C2H7N3O2 [P-1], at p = 1 GPa by HISS => theoretical bandgap energy 5.60 eV
Pb2Si2CGe3 [Cmm2] by SOGGA => theoretical bandgap energy 0.00 eV
AgCo4Ni3 [P3m1] by PBEsol+DMFT => theoretical bandgap energy 0.00 eV
Pb2Sn2SeS3 [Cmmm] by r²SCAN => theoretical bandgap energy 0.00 eV
Mg4Sn3Se5Te2 [R3m] by HSE => theoretical bandgap energy 0.57 eV
NbNi2 [Fd-3m], -1.6% isotropic strain within the (001) plane by GGA-PBEsol => theoretical bandgap energy 0.00 eV
LiZrCoSi [F-43m], in the LiZrIrSi lattice by HSEsol => theoretical bandgap energy 1.61 eV
SnPtS4 [P-4m2] by GW (G0W0@PBEsol) => theoretical bandgap energy 2.12 eV